Computed values

Crystal & Symmetry & Case & Theory & Remark & Result \\
\hline
Hf (hafnium metal) & P6$_3$/mmc & V substituting for Hf at the I2 intrinsic stacking fault on (0001) & r²SCAN & - & magnetic moment of V (on the site nearest the fault plane) 2.29 μB; magnetic moment of V (far from the fault) 2.26 μB \\
monoclinic ZrO2 & P21/c & Ge on Zr's site next to interstitial O, charge 0, at a 4-fold site of O, C1 symmetry, local vibrational mode: the only one, mainly a stretch of O-O & r²SCAN & its lab check passed, but had no case like this; the structure may be metastable in r2SCAN & isotope shift of the harmonic wavenumber (¹⁸O in place of ¹⁶O at the defect's O) -23.9 cm-1; isotope shift of the harmonic wavenumber (¹⁸O in place of ¹⁶O at an O 1.43 Å from the defect's O) -29.4 cm-1 \\
bond scission HCOOH(a) → CHOH(a) + O(a) on Ru(10$\bar{1}$5) with an ethylbenzene adlayer of 1.8 molecules/nm² & - & 1.69 nm² cell, PhEt: ethylbenzene & harmonic transition-state theory on rev-vdW-DF2 & this method missed its lab check on clean surfaces' barriers; an adsorbed state may be short-lived & log10 of the forward rate constant in s⁻¹ (200 °C) 4.7; log10 of the forward rate constant in s⁻¹ (300 °C) 6.1; log10 of the forward rate constant in s⁻¹ (400 °C) 7.0 \\
wurtzite GaN & P63mc & interstitial Rh, charge +2, spin 1/2, about Cs symmetry, nucleus: Ga with 4 N at 1.82 to 2.07 Å and 1 Rh at 2.29 Å, 2.29 Å from the atom with the most spin & DD-PBE0 on HSE06 geometries & - & quadrupole coupling eQVzz/h of ⁶⁹Ga -67.2 MHz; net spin on the atom (in its Voronoi cell) -0.003 electrons \\
the reaction NH* + O* → OH* + N* on Si-terminated HfSi(210) (axes b < c < a) & - & - & optB88-vdW//rev-vdW-DF2 & the same calculation in rev-vdW-DF2 missed its lab check & activation barrier from the separately adsorbed reactants 1.85 eV \\
the reaction MoO2Cl2* → MoOCl2* + O* on Si-terminated Mo3Si(110) precovered with 14.8 H per nm² & - & 1.35 nm² cell & rev-vdW-DF2 & this method missed its lab check on clean surfaces' barriers; the layer rearranges into a higher form than its reference, and a lower one may exist; a lower path, on which other bonds change too, may exist & energy of the transition state relative to the gas-phase reactant -1.42 eV; energy of the transition state less that on the clean surface, both relative to the gas 0.83 eV \\
hydroxylated monoclinic HfO$_2$($\bar{1}$11) with terminal and bridging OH densities of 2.3 and 2.3 nm⁻² respectively & - & band of the Hf-O stretch of O bonded to Hf and Si (mixed with the antisymmetric Hf-O stretch of O bonded to three Hf and Si; one mode per cell) at the reacting site after the step O-H* + SiCl4 → O-SiCl3* + HCl, supercell cross-section 1.3 nm² & rev-vdW-DF2 & such values missed their lab check in r2SCAN+rVV10; the product may have lower forms & harmonic wavenumber 598 cm-1 \\
bare W(110) & - & adsorbed product of the step TiCl2* → TiCl* + Cl* (earlier: TiCl4 dissociates at its bond to Cl, then the fragment gives Cl to the face), coverage 0.88 per nm² & r2SCAN on r2SCAN+rVV10 geometries & the product may have lower forms & work function with the adsorbate 4.08 eV \\
near-interface C dangling bond with three Si neighbours in SiO$_2$ on the polar 4H-SiC surfaces & - & 0.8 Å into the 4H-SiC from interface 2, the C face, (000-1), of 4H-SiC against SiO2, total charge 0, reaction: C• + H2S → C-SH + H & r2SCAN+rVV10 & one path at one site in one model; the bonds that change differ from those named; not checked against measurements & energy of the initial state relative to the neutral dangling bond alone and H2S in the gas -0.09 eV; energy of the transition state relative to the neutral dangling bond alone and H2S in the gas 2.17 eV \\
bare Al(111) substrate & - & ordered monolayer of the amine C6H7N (R-NH2 → RNH2*, R = phenyl) & r2SCAN+rVV10 on rev-vdW-DF2 geometries & not checked against measurements; a thicker slab binds a little more weakly; a small difference, which magnifies errors; at one density or more, not every molecule is bonded to the surface & reaction energy per added molecule (on going from 3.63 to 4.15 per nm², negative if favourable) -1.4 eV; reaction energy per added molecule (on going from 4.15 to 4.84 per nm², negative if favourable) -0.5 eV \\
α-cristobalite SiO2(101) with 4.9 single silanols per nm² & - & loss peak (mostly the O-H stretch of hydrogen-bonded OH bonded to Si; the higher in wavenumber of 2 such) in the infrared difference spectrum (after less before, reacting groups only, field normal to the surface, 20 cm-1 line width) of the step Ge-O-H* + Hf(NMe2)4 → Ge-O-Hf(NMe2)3* + HNMe2 (earlier: GeCl4 binds at O-H and loses Cl as HCl, then H2O replaces the grafted group's Cl with OH, releasing HCl (three times)), 1.6 nm² cell & r2SCAN+rVV10 & not checked against measurements; the product may have lower forms & infrared intensity lost (per cell, as that of one line of the same height) 160 km/mol \\
product complex of the gas-phase protolysis RuOF4 + (CH3)3CNH2 → RuO((CH3)3CNH)F3 + HF & - & 2S+1 = 1 & ωB97X-D3(BJ) & - & entropy at 298 K and 1 bar relative to the separated reactants -153.5 J/(mol K); F-H distance (additional bond between the two reactants) 1.94 Å; F-H Mayer bond order (additional bond between the two reactants) 0.12; O-N distance (additional bond between the two reactants) 2.80 Å; O-N Mayer bond order (additional bond between the two reactants) 0.19; total Hirshfeld charge on the first reactant's atoms -0.25 e \\
bixbyite indium sesquioxide & Ia$\bar{3}$ & C-on-O substitution complexed with a Sn-on-In substitution, charge 0, spin 1/2, on the In site with 6 O at a mean 2.18 Å, about C1 symmetry, nucleus: O with 1 Sn at 2.16 Å and 3 In at 2.16 to 2.29 Å, 2.88 Å from the atom with the most spin & HSE & - & isotropic ¹⁷O hyperfine coupling a -27.2 MHz; axial ¹⁷O hyperfine coupling b (A∥ = a + 2b) -9.01 MHz; quadrupole coupling eQVzz/h of ¹⁷O 1.83 MHz; field-gradient asymmetry η 0.41; net spin on the atom (in its Voronoi cell) 0.052 electrons; net s spin on the atom (in its PAW sphere) 0.003 electrons \\
a-InZnO (In:Zn = 1:2) & - & O atom (bonded to 2 In and 2 Zn at 1.98 to 2.23 Å), pristine, quenched model 6 & r2SCAN with semicore states & such values missed their lab check; a learned potential made the glass & quadrupole coupling C_Q of ¹⁷O 4.42 MHz \\
HfSiO4 & I41/amd & La on Hf's site next to Si on Hf's site, charge -2, spin 1/2, about C1 symmetry, nucleus: O with 1 Si at 1.63 Å and 1 Hf at 2.09 Å, 2.2 Å from the atom with the most spin & HSE & - & isotropic ¹⁷O hyperfine coupling a -43.5 MHz; axial ¹⁷O hyperfine coupling b (A∥ = a + 2b) -8.31 MHz; net spin on the atom (in its Voronoi cell) 0.056 electrons; net s spin on the atom (in its PAW sphere) 0.005 electrons; net p spin on the atom (in its PAW sphere) 0.038 electrons \\
In3AlAs4 & P-43m & interstitial Ar, an ordered alloy & r2SCAN+rVV10 with HSE06 band edges & the carriers may be the host's own; a lower state may be missing & zero phonon line (hole capture at charge +1) 0.59 eV; relaxation energy (hole capture at charge +1) 0.70 eV; classical barrier to nonradiative capture (hole capture at charge +1) 0.00 eV \\